Co2ZnAl3 [P4/mmm], (101) surface, 8.2 Å film; r2SCAN meta-GGA (remark: doubtful: it includes the strain energy of another functional's geometry); surface energy σ: 2.0 J/m²